DFT results

At the r²SCAN+rVV10 level, the reaction Ta-O + HF → Ta-F + H-O of one molecule with one Ta-O bond in amorphous Ta2O5 (at one 2.07 Å bond picked as typical, with the attacked Ta bonded to 6 O, and the leaving O to 3 Ta at angles of 106° and 106° to the bond, in the product) (remark: a learned potential made the glass; other bonds change too; the attacked bond doesn't fully break) shows an internuclear distance r between the attacked tantalum and the leaving oxygen of 2.35 Å, a r(Ta_attacked–F_molecule) of 2.15 Å, an internuclear distance r from the transferred H to the F of the attacking molecule of 4.74 Å and a leaving O–transferred H separation of 0.99 Å.